Calculated properties

NaIrAs [#129], 193Ir Mössbauer spectrum
functional: DFT-r2SCAN
isomer shift against Ir metal (Ir): -0.92 mm/s

MnPd15Sn4 [P4/mmm]
functional: DFT-r2SCAN
plasma frequency: 2.48 eV
rms Fermi velocity: 3.02 ×10⁵ m/s
resistivity times mean free path: 28.2 ×10⁻¹⁶ Ω m²
lowest plasma frequency: 1.90 eV
highest plasma frequency: 2.73 eV
resistivity times mean free path along best axis: 23.5 ×10⁻¹⁶ Ω m²

SrZr(BO3)2 [#148]
functional: DFT-r2SCAN
mean Bader charge (Sr): 1.70 e
mean Bader charge (Zr): 2.77 e
mean Bader charge (B): 2.42 e
mean Bader charge (O): -1.55 e

CsAgPuCl6 [#163]
functional: r2SCAN+U
magnetic moment: 0.44 μB per atom

Cu3MgFe4O12 [#204]
functional: r2SCAN+U
formation energy: -1.32 eV per atom

K3NpO4(OH)2 [#56]
functional: DFT-r2SCAN
bulk modulus: 36 GPa

Mn7GaN2 [#123]
functional: DFT-r2SCAN
site moments (Ga): -0.09 μB
site moments (N): -0.04 μB

C15H9BrN6O8 [#2]
functional: r2SCAN+rVV10
energy above hull: 562 meV/atom
cohesive energy: 4.92 eV/atom
density: 1.95 g/cm³

NaBi3O2(AsO4)2 [#1]
functional: DFT-HSE06
calculated least direct gap: 4.04 eV
calculated band gap with spin-orbit coupling: 3.61 eV
calculated least direct gap with spin-orbit coupling: 3.62 eV

NbMoSe4 [P-6m2]
functional: r2SCAN+rVV10
states at the Fermi level: 0.11 per eV per atom

CuMn3Sn2S8 [#160]
functional: DFT-r2SCAN
volume: 20.1 Å³ per atom

divanadium phosphide (V2P) [#62]
functional: DFT-r2SCAN
mean Bader basin volume (V): 10.3 Å³
mean Bader basin volume (P): 17.1 Å³

CsRb2UF6 [#146]
functional: r2SCAN+U
energy above hull: 45 meV/atom
density: 4.48 g/cm³

low-temperature orthorhombic lanthanum copper oxide
functional: DFT-r2SCAN
distance to the next valence band of its spin: 0.00 eV

SbSeF [#156]
functional: r2SCAN+rVV10
electron mass (in the ab plane): 0.21 m_e
electron mass (along c): 0.27 m_e

ScNpO4 [#65]
functional: r2SCAN shifted to the HSE06 gap
onset of direct absorption at 1 per μm: 3.27 eV
calculated onset above band gap: 0.08 eV
onset of direct absorption at 10 per μm: 3.32 eV
direct absorption at 589 nm: 0.00 per μm
efficiency of an ideal solar cell 0.5 μm thick by direct absorption: 2.4 %

LiFe3Cl9 [Cc]
functional: r2SCAN+U+rVV10
formation energy: -1.14 eV per atom

Ba2Ru3O10 [#12]
functional: DFT-r2SCAN
bulk over shear modulus: 2.76
longitudinal sound speed: 4.05 km/s
transverse sound speed: 2.00 km/s
mean sound speed: 2.25 km/s
Debye temperature: 276 K
minimum lattice thermal conductivity: 0.76 W/(m K)

MgNiGe [#139]
functional: DFT-r2SCAN
width of hyperbolic range: 0.00 eV
mean interband ε2 from 800 to 2500 nm: 24

MnInWO6 [#102]
functional: r2SCAN+U
mean Bader basin volume (Mn): 7.8 Å³
mean Bader basin volume (In): 11.4 Å³
mean Bader basin volume (W): 8.6 Å³
mean Bader basin volume (O): 12.8 Å³

V2FeGe [P21/m]
functional: DFT-r2SCAN
magnetisation: 0.50 T
spin polarisation at Fermi level: -13 %

tin(II) sulfate (SnSO4) [#62]
functional: r2SCAN+rVV10 shifted to the HSE06 gap
refractive index at 589 nm (along a): 1.90
refractive index at 589 nm (along b): 1.91
refractive index at 589 nm (along c): 1.88

KGdThTe6 [#38]
functional: DFT-HSE06
calculated least direct gap: 0.64 eV

CdZnO2 [Pc]
functional: DFT-r2SCAN
electrons per atom (filled shells, Cd 4d): 9.9
band centre from the valence band top (filled shells, Cd 4d): -6.95 eV
electrons per atom (filled shells, Zn 3d): 9.9
band centre from the valence band top (filled shells, Zn 3d): -4.82 eV
electrons per atom (filled shells, O 2p): 5.3
band centre from the valence band top (filled shells, O 2p): -2.53 eV

Ti3Ni2Cu3 [#189]
functional: DFT-r2SCAN
elastic constant (C11): 239 GPa
elastic constant (C12): 114 GPa
elastic constant (C13): 113 GPa
elastic constant (C33): 209 GPa
elastic constant (C44): 59.0 GPa

CsK3Ag2Sb2 [#6]
functional: r2SCAN+rVV10
distance to the next valence band: 0.08 eV

Mn2Co2Ni2InGa [P-4m2]
functional: DFT-r2SCAN
site moments (Co): 1.36 μB
site moments (Ni): 0.52 μB
site moments (In): -0.06 μB
site moments (Ga): -0.07 μB

La3Pt2Ge3 [#63]
functional: DFT-r2SCAN
remark: metallic, and in good metals electrons carry most of the heat
bulk over shear modulus: 2.02
longitudinal sound speed: 3.96 km/s
transverse sound speed: 2.16 km/s
mean sound speed: 2.41 km/s
Debye temperature: 249 K
minimum lattice thermal conductivity: 0.55 W/(m K)

Sr2PdPt4Ge3 [#115]
functional: DFT-r2SCAN
remark: metallic, and in good metals electrons carry most of the heat
bulk over shear modulus: 6.99
longitudinal sound speed: 3.53 km/s
transverse sound speed: 1.22 km/s
mean sound speed: 1.39 km/s
Debye temperature: 153 K
minimum lattice thermal conductivity: 0.46 W/(m K)

Sc4AuInC2 [#187]
functional: DFT-r2SCAN
resistivity times mean free path along worst axis: 207 ×10⁻¹⁶ Ω m²
spin polarisation of current: -8 %

technetium(VI) fluoride (TcF6) [#62]
functional: r2SCAN+rVV10 shifted to the HSE06 gap
calculated onset above band gap: 0.05 eV
onset of direct absorption at 10 per μm: 1.95 eV
direct absorption at 589 nm: 26 per μm
efficiency of an ideal solar cell 0.5 μm thick by direct absorption: 14.3 %

BaLaGe2 [#63]
functional: DFT-r2SCAN
states at the Fermi level per eV per atom of its element (Ba 5d): 0.26
states at the Fermi level per eV per atom of its element (La 5d): 0.36
states at the Fermi level per eV per atom of its element (La 4f): 0.051
states at the Fermi level per eV per atom of its element (Ge 4s): 0.007
states at the Fermi level per eV per atom of its element (Ge 4p): 0.11